Computed values

* cubic MgTiRuIr in F-43m, +2% biaxial strain parallel to (111): HSE06 computed band gap 0.00 eV
* tetragonal TaRu2Si in P4/mmm, fixed WRu2Si cell: HSE06 computed band gap 0.00 eV
* ZrTa3Si4Te4 in I4mm, +2.4% biaxial strain in the (001) plane: LDA computed band gap 0.00 eV
* SnSi2 in P2/m: HSE06 computed band gap 0.46 eV
* rhombohedral La6MoS12 in R-3: HSE06 computed band gap 1.02 eV
* Sr3As2 in P-3m1: r2SCAN (remark: doubtful: it relaxed to a cell whose proportions differ from the given one's by over 8%) computed band gap 1.42 eV
* CaSnTe2 in R-3m: HSE06 computed band gap 1.54 eV
* triclinic MgIn2SeS3 in P1, uniaxial strain ε = +3.6% along [100]: r2SCAN0+SOC computed band gap 3.61 eV
* Sr2CdBi2 in Cmc21, on the lattice of Sr2MgBi2: PBEsol+D3 (remark: doubtful: the gap is so narrow that the bands may be crossed or inverted) computed band gap 0.02 eV
* Rb4H3I in Pm-3m: HSE06 computed band gap 3.69 eV
* monoclinic Ti2W in C2/m: PBEsol computed band gap 0.00 eV
* Ga2TeSH2 in P1: GLLB-SC computed band gap 2.45 eV
* trigonal Ta2Nb2CN in P3m1, +2% biaxial strain in (11-20), no Poisson relaxation: HSE06 computed band gap 0.00 eV
* hexagonal CsMgBr3 in P63/mmc: optB88-vdW computed band gap 4.09 eV
* tetragonal BaRhGeSi2 in I4mm: r2SCAN computed band gap 0.00 eV
* orthorhombic perovskite LaYO3, -2.4% biaxial strain parallel to (001): GW (G₀W₀@PBEsol) computed band gap 7.34 eV